a (010)-oriented ordered In$_{0.4}$Ga$_{0.6}$As$_{0.6}$Sb$_{0.4}$ surface in Cm (8.5 Å thin film) was studied in HSE06 hybrid DFT, where its calculated minimum direct band gap equals 1.605 eV.